DFT results

* tetragonal TeTi2 [I4/mmm], neutral H interstitial (H(i)), 27-atom cell, Ti-rich: OFR2 (remark: doubtful: it includes the strain energy of another functional's geometry) E_form -0.32 eV
* FeSi, (110) film, about 14 Å thick, with Os for the outermost Fe: HSE WF 4.90 eV